Calculated properties

When tetragonal LaCaBa10 [I4/mmm, tetragonal] is calculated with r2SCAN, the electronic DOS in a window of about ±0.4 eV centered on the Fermi energy is 1.452 states/eV per atom.

We ran PBEsol on Au6Sb3TeSe2 [Cm] and found that its electronic DOS in a window of about ±0.4 eV centered on the Fermi energy is 0.397 states/eV per atom, its maximum phonon frequency at Γ (simulation cell) is 158.9 cm^-1 and its alloy formation enthalpy from the R3m parent compounds Au2SbTe and Au2SbSe is 4.464 meV atom⁻¹.